Calculated properties

## CsGa<sub>4</sub>O(OH)<sub>3</sub>F<sub>8</sub> (space group Cm, monoclinic)
derived from HSE06, and from the study of self-trapping (r2SCAN, with the carrier's self-interaction removed), with any spin-orbit correction results
computed E<sub>g</sub> (incl. any SOC shift) − STH level depth: 1.75 eV